Calculated properties

- Ta5Cr (C2/m, No. 12), (100) surface, 9.7 Å thin film: GGA-PBEsol density of states within about 0.2 eV of the Fermi level 1.168 states/eV per atom
- HfZr2 (P6/mmm, No. 191), neutral antisite Zr on the Hf sublattice, calculated in a cell of 36 atoms: optB88-vdW density of states within about 0.4 eV of the Fermi level 0.932 states/eV per atom
- CsLiTlBi (R3m, No. 160), neutral missing Li atom, 32-atom supercell, elemental reference states: HSE (remark: doubtful: it includes the strain energy of another functional's geometry) formation energy 1.25 eV
- Nb2C (P-3m1), Cd substituting for Nb, 1 in 18: r²SCAN lattice constant a 3.140 Å, lattice constant c 4.991 Å, mean distance from the doped site to its 3 nearest neighbours 2.451 Å, change in volume per atom 0.656 %